Ti3MoPd2 (P-3m1) was studied in DFT (PBEsol), where its heat of formation equals -0.44 eV/atom. Within r²SCAN+rVV10, Zr2PtS2Se4 (No. 156) is found to have a heat of formation of -1.24 eV/atom.